First-principles data

According to optB86b-vdW, bilayer α-In2Se3-type In2S3 with neither fourfold side at the interface, sliding from AbBcA BaCcB to AbBcA CbAaC stacking (biaxially strained by -2%, stacking written from the bottom layer up, anion sites capitalized) (remark: not checked against measurements; a layer's own planes slip at some shifts, so it may keep its form only by symmetry) has a unit-cell parameter frozen at the single-layer value for the imposed strain of 3.805 Å, a change in the electrostatic potential discontinuity, top-side minus bottom-side vacuum of -23.3 mV, a switchable 2D polarization (half the absolute change in out-of-plane dipole moment per unit area) of 0.103 pC/m and a maximum shear stress along the interlayer sliding path of 371 MPa.

At the rev-vdW-DF2 level, monolayer MgBr2 sliding on monolayer HfSe2 from the antiparallel AbC AcB to the antiparallel AbC BaC configuration (stacking sequence read from the bottom up, capital letters denote anions, lattice-matched by strain) (remark: not checked against measurements) shows an in-plane lattice constant of 3.769 Å, a change in the electrostatic potential discontinuity, top-side minus bottom-side vacuum of -50.8 mV and a switchable 2D polarization (half the absolute change in out-of-plane dipole moment per unit area) of 0.225 pC/m.

At the rev-vdW-DF2 level, an antiparallel bilayer of GaSe-type GaTe sliding from AbbA BaaB to AbbA CbbC stacking (sites lettered from the bottom, anions in capitals) (remark: not checked against measurements) shows a unit-cell parameter frozen at the single-layer value of 4.094 Å.

According to rev-vdW-DF2, a bilayer of GaSe-type GaInS2 (S-In-Ga-S from the bottom) on SnSe2 sliding from AbC AccA to AbC BaaB stacking (sites lettered from the bottom, anions in capitals, strained to a common lattice) (remark: not checked against measurements) has an in-plane lattice constant of 3.783 Å, a change in the electrostatic potential discontinuity, top-side minus bottom-side vacuum of -41.0 mV and a switchable 2D polarization (half the absolute change in out-of-plane dipole moment per unit area) of 0.181 pC/m.

According to rev-vdW-DF2, a parallel bilayer of GaSe sliding from AbbA BccB to AbbA CaaC stacking (at -4% biaxial strain, sites lettered from the bottom, anions in capitals) (remark: not checked against measurements) has a unit-cell parameter frozen at the single-layer value for the imposed strain of 3.631 Å, a change in the electrostatic potential discontinuity, top-side minus bottom-side vacuum of 43.4 mV, a switchable 2D polarization (half the absolute change in out-of-plane dipole moment per unit area) of 0.192 pC/m, a 2D elastic coefficient C11 for an individual layer of 95.5 N/m and a 2D elastic coefficient C12 for an individual layer of 27.5 N/m.

According to DFT-PBEsol, GaInSeTe2 in a single α-In2Se3-type layer with bottom-up stacking Te, Ga, Se, In, Te (optimized from a polar initial structure, lower metal tetrahedrally and upper metal octahedrally coordinated) (remark: not checked against measurements) has an in-plane lattice constant of 4.147 Å, a geometric thickness (between the outermost planes of atomic centers) of 6.70 Å, an out-of-plane offset of the central anion from the metals' mean height, positive upward of 0.363 Å, a P_2D (out of plane, positive upward) of -9.13 pC/m and an electrostatic potential difference (top vacuum minus bottom vacuum) of -1.031 V.

At the r2SCAN+rVV10 level, a bilayer of H-WSTe (Te-W-S from the bottom) on H-WSTe (S-W-Te from the bottom) sliding from AbA BaB to AbA CbC stacking (registry given bottom first, anions in caps) (remark: not checked against measurements) shows a unit-cell parameter frozen at the single-layer value of 3.350 Å, a magnitude of the electrostatic potential step across a lone H-WSTe layer on this lattice of 1.459 V, an interlayer binding energy (BE) for the stacking sequence AbA BaB of 23.41 meV/Å², a sliding energy barrier from AbA BaB stacking of 43.74 meV per unit cell, an interlayer sliding barrier per unit area starting from the AbA BaB configuration of 4.501 meV/Å² and an interlayer sliding barrier starting from AbA CbC stacking of 0.29 meV per unit cell.

According to DFT (LDA), a bilayer of ZrSSe (Se-Zr-S from the bottom) on HfSe2 sliding from AbC AcB to AbC BaC stacking (sites lettered from the bottom, anions in capitals, strained to a common lattice) (remark: not checked against measurements) has an in-plane lattice constant of 3.666 Å.

According to DFT (LDA), a bilayer of SnSSe (Se-Sn-S from the bottom) on SnSSe (S-Sn-Se from the bottom) sliding from AbC AcB to AbC BaC stacking (registry given bottom first, anions in caps) (remark: not checked against measurements) has a unit-cell parameter frozen at the single-layer value of 3.696 Å, a change in the electrostatic potential discontinuity, top-side minus bottom-side vacuum of -34.2 mV, a switchable 2D polarization (half the absolute change in out-of-plane dipole moment per unit area) of 0.152 pC/m, an interlayer slip barrier of 26.17 meV per unit cell, an area-normalised energy barrier to interlayer sliding of 2.212 meV/Å² and a maximum shear stress along the interlayer sliding path of 528 MPa.

At the rev-vdW-DF2 level, a bilayer of H-WSeTe (Se-W-Te from the bottom) sliding from AbA BaB to AbA CbC stacking (registry given bottom first, anions in caps) (remark: not checked against measurements) shows a unit-cell parameter frozen at the single-layer value of 3.414 Å, a change in the electrostatic potential discontinuity, top-side minus bottom-side vacuum of -49.4 mV and a switchable 2D polarization (half the absolute change in out-of-plane dipole moment per unit area) of 0.219 pC/m.

At the DFT-PBEsol level, GaInSe2Te in a single α-In2Se3-type layer with bottom-up stacking Se, Ga, Te, In, Se (optimized from a polar initial structure, lower metal tetrahedrally and upper metal octahedrally coordinated) (remark: not checked against measurements) shows an in-plane lattice constant of 3.988 Å.

According to rev-vdW-DF2, a 4-layer stack of GaS in AbbA BccB CbbC BaaB stacking (sites lettered from the bottom, anions in capitals) (remark: not checked against measurements) has a unit-cell parameter frozen at the single-layer value of 3.600 Å, a change in electrostatic potential from the bottom vacuum to the top vacuum of -34.0 mV and a P_2D (out of plane, positive upward) of -0.301 pC/m.

At the DFT (LDA) level, a bilayer of α-In2Se3-type Al2Se3 (fourfold side up) on α-In2Se3-type Al2Se3 (fourfold side down) sliding from AbBcA BcAaB to AbBcA CaBbC stacking (registry given bottom first, anions in caps) (remark: not checked against measurements) shows a unit-cell parameter frozen at the single-layer value of 3.711 Å and a peak interlayer shear stress (out of AbBcA BcAaB stacking) of 340 MPa.